According to rigid-ion Morse (force field), GeZr$_2$SiO$_8$ (space group #65) (Cmm2-type order, 80% pairs of dissimilar atoms) has a relative energy vs. the Cmm2 ordering with 60% heteroatomic pairs of -12.33 meV atom⁻¹.